First-principles data

With DFT-HSE06, we obtain for the (101) C28H24CoN4O10 surface [No. 2] (H-terminated, with H2O (out of H3O), H2O (out of H2ON), CON (out of C2ON), C, CH (out of CH2O) and C beneath, from the bulk band edges) an ionization potential (IP) of 6.47 eV. With r2SCAN+U, we obtain for the (101) Rb2KNiF6 surface [No. 139] (terminated by a half-occupied layer of K, with Rb beneath, from the bulk band edges) an ionization potential (IP) of 4.76 eV. With r2SCAN+U, we obtain for the (10-14) MnSnF6 surface [No. 148] (F-terminated, with F beneath, from the bulk band edges) an ionization potential (IP) of 8.12 eV. With DFT-HSE06, we obtain for the (001) LaIrO3 surface [No. 62] (terminated by 2 O, with O beneath, from the bulk band edges) an ionization potential (IP) of 5.03 eV. With DFT-r2SCAN, we obtain for the (101) BaPr2ZnO5 surface [No. 140] (terminated by a half-occupied layer of O, with Pr beneath, from the bulk band edges) (remark: 4f levels left out) an ionization potential (IP) of 5.42 eV. With DFT-r2SCAN, we obtain for the (100) surface of CuAlO(AsO4) [No. 14] (Cu-terminated, with O beneath, from the bulk band edges) an ionization potential (IP) of 7.79 eV. Calculations on the (10-11) surface of Ba3Mn2IrO9 [R-3m] (ending in Ba over O, from the bulk band edges) with DFT-r2SCAN yield an ionization potential (IP) of 3.80 eV. With DFT-HSE06, we obtain for the (011) silver metasilicate surface [No. 19] (Ag-terminated, with a half-occupied layer of Ag and O beneath, from the bulk band edges) an ionization potential (IP) of 5.27 eV. With DFT-r2SCAN, we obtain for the (11-1) AgAlSeS surface [No. 9] (Ag-terminated, with S beneath, from the bulk band edges) an ionization potential (IP) of 5.89 eV. Calculations on the (2-21) Ca4HfN4 surface [No. 2] (Ca4HfN4-terminated, with Ca4HfN4 beneath, from the bulk band edges) with DFT-r2SCAN yield an ionization potential (IP) of 2.78 eV. Calculations on the (11-20) surface of BaNiF6 [R-3m] (ending in 2 F over BaNiF2, from the bulk band edges) with DFT-HSE06 yield an ionization potential (IP) of 10.63 eV. With DFT-r2SCAN, we obtain for the (101) ScAsS surface [No. 62] (Sc-terminated, with S beneath, from the bulk band edges) an ionization potential (IP) of 4.22 eV. Calculations on the (10-1) surface of ZnInVF6 [C2] (ending in F over ZnInVF4, from the bulk band edges) with r2SCAN+U yield an ionization potential (IP) of 6.21 eV. Calculations on the (10-2) C5H10ErNO8 surface [No. 4] (terminated by H (out of HO), with H, O (out of 3 O), H2N (out of H4NO), a half-occupied layer of C, CH, H, H (out of CHO), O (out of HO2), HO (out of HO2), CO (out of CHO), a half-occupied layer of C, H2O (out of H4NO), 2 O (out of 3 O), Er, C, O (out of HO) and HO beneath, from the bulk band edges) with r2SCAN+rVV10 (remark: 4f levels left out) yield an ionization potential (IP) of 6.73 eV. With DFT-HSE06, we obtain for the (101) La2MgO4 surface [No. 139] (MgO-terminated, with O beneath, from the bulk band edges) an ionization potential (IP) of 5.91 eV. Calculations on the (010) surface of CaBiVO5 [Pbca] (ending in O over Ca, from the bulk band edges) with DFT-HSE06 yield an ionization potential (IP) of 6.91 eV. With r2SCAN+rVV10, we obtain for the (0001) surface of CaCl2·6H2O [P321] (ending in Cl over 3 H, from the bulk band edges) an ionization potential (IP) of 8.55 eV. Calculations on the (0001) beta-gallium monosulfide surface (S-terminated, with Ga beneath, from the bulk band edges) with DFT-HSE06 yield an ionization potential (IP) of 6.08 eV. In experiments on GaS (P63/mmc), the ionisation energy is 6.5 eV. With DFT-r2SCAN, we obtain for the (110) surface of AlZrSbO6 [P42nm] (ending in 2 O over O, from the bulk band edges) an ionization potential (IP) of 7.94 eV. With DFT-HSE06, we obtain for the (10-11) MgZn2N2 surface [No. 164] (Zn-terminated, with N beneath, from the bulk band edges) an ionization potential (IP) of 4.21 eV. With DFT-HSE06, we obtain for the (101) Cu4HfTe4 surface [No. 121] (terminated by a half-occupied layer of Cu, with Te beneath, from the bulk band edges) an ionization potential (IP) of 5.08 eV. With DFT-HSE06, we obtain for the (100) Zn2Sn2SbAs3 surface [No. 5] (terminated by a half-occupied layer of As, with ZnSn beneath, from the bulk band edges) an ionization potential (IP) of 5.02 eV. Calculations on the (010) surface of NaLiCO3 [P1] (ending in Li over 2 Li, from the bulk band edges) with DFT-r2SCAN yield an ionization potential (IP) of 5.92 eV. Calculations on the (110) wurtzite-stannite Cu2MnSiS4 surface (MnS-terminated, with CuS beneath, from the bulk band edges) with DFT-r2SCAN yield an ionization potential (IP) of 5.22 eV. Calculations on the (31-42) surface of Sr6CaSn(BO3)6 [R-3] (ending in Sr (out of Sr3B3O5) over O, half a plane of O, half a plane of O, Sr2B3O5 (out of Sr3B3O5) and O, from the bulk band edges) with DFT-HSE06 yield an ionization potential (IP) of 6.46 eV. Calculations on the (10-11) Y6ZrO12 surface [No. 148] (O-terminated, with O and Y beneath, from the bulk band edges) with DFT-r2SCAN yield an ionization potential (IP) of 6.05 eV. Calculations on the (10-10) Ba3MnSn2O9 surface [No. 164] (terminated by a half-occupied layer of O, with BaMnO beneath, from the bulk band edges) with r2SCAN+U yield an ionization potential (IP) of 6.02 eV. Calculations on the (100) Ba2As2S5 surface [No. 29] (terminated by S (out of AsS), with As (out of AsS) and S beneath, from the bulk band edges) with DFT-HSE06 yield an ionization potential (IP) of 5.81 eV. With DFT-HSE06, we obtain for the (110) rubidium indium diphosphate surface [No. 14] (O-terminated, with a half-occupied layer of Rb2O2 and Rb beneath, from the bulk band edges) an ionization potential (IP) of 7.88 eV. With DFT-HSE06, we obtain for the (112) surface of Zn2SeS [P-4m2] (ending in Zn2SeS over Zn2SeS, from the bulk band edges) an ionization potential (IP) of 6.47 eV. With DFT-HSE06, we obtain for the (110) surface of Co-åkermanite (Ca2CoSi2O7) (Ca-terminated, with 2 O beneath, from the bulk band edges) an ionization potential (IP) of 5.64 eV. Calculations on the (101) BaSm2PtO5 surface [No. 127] (Sm-terminated, with 2 O beneath, from the bulk band edges) with DFT-HSE06 (remark: 4f levels left out) yield an ionization potential (IP) of 4.88 eV.